Simulation summary

- InScZr, (100)-oriented film, slab thickness of about 8 Å: LDA N(E) within ~0.2 eV of EF 1.179 states/eV per atom
- NbV4Fe5 [P4/mmm], (110) surface, 7.9 Å film: PBEsol N(E) within ~0.2 eV of EF 0.815 states/eV per atom, maximum local spin moment 0.000 Bohr magnetons